compound & theory & remark & substitution energy (Pt taken from solid Pt, Ti returned to solid Ti) [eV] \\
\hline
Pt substituting for one Ti atom at a depth of 4.5 Å in Ti(0001) & r2SCAN+rVV10 on rescaled rev-vdW-DF2 geometries & the same calculation in rev-vdW-DF2 missed its lab check on pure metals; magnetic, but relaxed without spin & -1.91 \\